Calculated properties

Crystal  System  Method  Remark  Log10 of the reaction probability per collision from the gas (300 °C, if the layer doesn't block it)
reaction Mo((CH3)3CN)2Cl2* → Mo((CH3)3CN)Cl2* + (CH3)3CN* on Mo(110) precovered with 5.7 CH3 per nm²  surface cell area 1.75 nm²  harmonic transition-state theory on r2SCAN+rVV10//rev-vdW-DF2  the same calculation in rev-vdW-DF2 missed its lab check on clean surfaces' barriers; the barrier may be too high, as the path starts above the reactants' lowest state; may be too fast, as any rise to the separated fragments isn't counted  0.0
N2H4* dissociation to NH2NH* + H* on C2H5/Ru(0001) with 5.9 C2H5 species/nm²  1.02 nm² cell  harmonic transition-state theory on rev-vdW-DF2  this method missed its lab check on clean surfaces' barriers; any barrier to entering the layer is left out  -3.7